PtTi (space group R-3m, No. 166)
functional: LDA (VWN)
remark: doubtful: it includes the strain energy of another functional's geometry
energy per atom referenced to the P213 structure: 202.9 meV per atom